- Cs2NbF6 (space group Cmcm): r2SCAN effective DOS N$_v$ (T = 300 K) 1.7e+21 cm⁻³, splitting between the top valence band and the next same-spin band 0.00 eV
- LaMnFeO5 (space group Pbam): r2SCAN+U effective DOS N$_v$ (T = 300 K) 2.5e+19 cm⁻³, splitting between the top valence band and the next same-spin band 0.09 eV, separation of the valence-band edges of the two spin channels 0.66 eV